r2SCAN+D3(BJ) gives a sheet of PbZrBr6 in P312 (1 layer) an E_f of -1.55 eV/atom. MACE-MPA-0+D3(BJ) (machine-learned potential) predicts that ordered SnS1.5Se0.5 in R-3m, rhombohedral has an E_f of -0.52 eV/atom. PBE+D3(BJ) predicts that Na3LiS4 in P-6m2 (remark: doubtful: it includes the strain energy of another functional's geometry) has an E_f of -0.98 eV/atom. PBE gives ordered Ga0.5Al1.5O3 in R-3, rhombohedral an E_f of -2.71 eV/atom. r2SCAN+rVV10 gives Cs2SiCl5F in I4mm, tetragonal (remark: doubtful: it includes the strain energy of another functional's geometry) an E_f of -2.12 eV/atom. r2SCAN+D4 gives Au3MgZn2 in P-3m1 an E_f of -0.37 eV/atom. PBE gives W4Ag in Fmmm an E_f of 0.26 eV/atom. vdW-DF-cx predicts that Al4P2S3 in P-6m2, hexagonal (remark: doubtful: it includes the strain energy of another functional's geometry) has an E_f of -0.60 eV/atom. r2SCAN gives Zr2AlRu3 in P-3m1, trigonal an E_f of -0.78 eV/atom. PBEsol gives Ba2ZrSnO6 in Fm-3m, cubic an E_f of -2.88 eV/atom. LDA predicts that Rb2CaHfSe4 in C2/m, monoclinic (remark: doubtful: it includes the strain energy of another functional's geometry) has an E_f of -1.65 eV/atom. PET-OMat-S (machine-learned potential) predicts that Ni2CuAu5 in P2/m, monoclinic has an E_f of 0.08 eV/atom. LDA predicts that SnBiInTe4 in R3m, rhombohedral has an E_f of -0.26 eV/atom. optB88-vdW gives ordered PbS0.5Se0.5 in R-3m, rhombohedral (remark: doubtful: it includes the strain energy of another functional's geometry) an E_f of -0.68 eV/atom. LAK predicts that Tl3AsSe3 in R3m has an E_f of -0.43 eV/atom. r2SCAN gives TiGeO4 in Cmmm, orthorhombic an E_f of -2.56 eV/atom.